Calculated properties

formula & space group & system & theory & remark & result \\
\hline
B2 AlRu & - & lutetium replacing ruthenium, 1 in 16 & r2SCAN+SOC & - & density of states within about 0.4 eV of the Fermi level 0.715 states/eV per atom \\
Mg$_{2}$GeO$_{4}$(110) & Pbam & 8.9 Å film & MS-PBEl & - & surface energy 1.7 J/m² \\
Ti$_{6}$N$_{5}$(110) & C2/m & 8.5 Å film & HISS & doubtful: it includes the strain energy of another functional's geometry & surface energy 2.7 J/m² \\
LaYCu2Si2 & P-3m1 & - & PBEsol & - & elastic constant C33 111.9 GPa; elastic constant C44 64.48 GPa; Poisson's ratio (Hill average) 0.249; longitudinal speed of sound in a polycrystal 5.439 km/s; transverse speed of sound in a polycrystal 3.144 km/s; elastic Debye temperature 387.6 K \\
zeta-Sn$_{3}$Cu$_{10}$ & P6$_{3}$/m & silver replacing copper (site 1 of 4), 1 in 20 & r²SCAN & - & substitution energy 0.1 eV \\
BiSb$_{2}$Te$_{4}$ & R$\bar{3}$m & 2D form, 2 layers & HSE06+D3(BJ) & - & calculated band gap 0.0 eV \\
Ta$_{2}$PtTe$_{6}$ & C2/m & - & optB88-vdW & doubtful: it includes the strain energy of another functional's geometry & formation energy -0.3 eV per atom \\
Mn3Co & Fm-3m & (110) surface, 6.0 Å film & r²SCAN & - & mean distance to the nearest neighbour 2.522 Å; distance between the film's outermost nuclei 4.918 Å; shortest distance between two atoms 2.505 Å \\
η-carbide-type Cu$_{2}$Ti$_{4}$O & - & boron replacing oxygen, 1 in 4 & MACE-MPA-0 (machine-learned potential) & - & substitution energy 4.7 eV \\
Ti2AlN & R3m & neutral Ti vacancy (site 1 of 2), 28-atom cell & optB88-vdW & - & density of states within about 0.4 eV of the Fermi level 0.486 states/eV per atom \\
As2OS2 & P1 & neutral As vacancy (site 4 of 4), 30-atom cell & r2SCAN+D3(BJ) & - & net spin moment of the cell 1 μB; largest spin moment on one atom 0.134 μB \\
CrIrGa2 & Fm-3m & - & SCAN+rVV10 & - & density of states within about 0.4 eV of the Fermi level 0.374 states/eV per atom; spin polarisation near the Fermi level 51.10 %; largest spin moment on one atom 3.365 μB \\
Ga$_{4}$InBAs$_{6}$ & P$\bar{4}$m2 & - & PBEsol & - & calculated gap between filled and empty levels 0.186 eV \\
V3WAl2C2 & P3m1 & neutral W-on-Al antisite (next to 6 Al and 6 V), 32-atom cell, from the pure elements & r2SCAN+SOC & doubtful: it includes the strain energy of another functional's geometry & formation energy 1.5 eV \\
Ga$_{2}$IrTi$_{5}$(100) & I4/mmm & 11.3 Å film & MS1 & - & density of states within about 0.2 eV of the Fermi level 1.001 states/eV per atom \\
AuRbCsCl(11$\bar{2}$0) & R3m & 9.6 Å film & HSE06 & - & ionization energy 4.7 eV \\
In$_{3}$Ti$_{4}$ & - & film, in (0001) orientation,, about 12 Å thick ({0001} on the underlying hexagonal axes), with Mg for the outermost In & PBEsol+DMFT & - & largest lasting moment of a d shell in the paramagnet 0.958 μB; largest instantaneous moment of a d shell 1.947 μB; mass enhancement of the quasiparticles 1.439 \\
zinc-blende InAs & F-43m & Ti substituting for In, 1 in 16 & HSE06 & doubtful: it includes the strain energy of another functional's geometry & substitution energy 0.3 eV \\
LaAu2Ge2 & I4/mmm & Ni substituting for Au, 1 in 10 & r²SCAN & - & substitution energy -0.1 eV \\
LiNbO2 & P63/mmc & In substituting for Li, 1 in 8 & r²SCAN & - & lattice constant a 2.930 Å; lattice constant c 11.03 Å; mean distance from the doped site to its 6 nearest neighbours 2.406 Å; change in volume per atom 7.605 % \\
PtPd9Ag2 & P4/mmm & - & PBEsol & - & density of states within about 0.4 eV of the Fermi level 1.335 states/eV per atom \\
TaSn3S7Se & P3m1 & Sb substituting for Ta, 1 in 4 & PET-OMat-S (machine-learned potential) & doubtful: it includes the strain energy of another functional's geometry & substitution energy 1.6 eV \\
Ta3NbC & C2/m & - & HSE06 & - & density of states within about 0.2 eV of the Fermi level 0.527 states/eV per atom \\
Cr$_{5}$W(110) & C2/m & 11.0 Å film & HSE06 & - & density of states within about 0.2 eV of the Fermi level 0.526 states/eV per atom \\